α-quartz-type iron(III) phosphate, transition: Néel / r²SCAN+U fit to orders / θCW (fit to energies of magnetic configurations) -79 K [experiment: Curie-Weiss temperature -60 K (trigonal)]
Li3Mn4CuP4 (P-42m), transition: Néel / r²SCAN fit to orders / θCW (fit to energies of magnetic configurations) -2551 K
MgV3O4 (Pm-3m), transition: Néel / r²SCAN+U fit to orders / θCW (fit to energies of magnetic configurations) -1641 K
tetragonal copper(II) ferrite (I41/amd), transition: Curie / r²SCAN+U fit to orders / θCW (fit to energies of magnetic configurations) -127 K
MgFe2O4 (R-3m), transition: Néel / r²SCAN fit to orders / θCW (fit to energies of magnetic configurations) -1657 K
FeGeO3(OH) (Cc), transition: Néel / r²SCAN fit to orders / θCW (fit to energies of magnetic configurations) -659 K